First-principles data

We ran r²SCAN on the (101) surface plane of ordered AgGa₀.₅Al₀.₅S₂ [I4̄] (S-terminated, with Ga beneath and, on the other side, Ag-terminated, with S, Ag, S and Al beneath) and found that its avg. surface energy γs is 0.47 J/m2, its energy of occupied surface states above the valence band maximum is 0.13 eV and its half the trace of the mean surface stress tensor (tensile positive) is -0.1 N/m.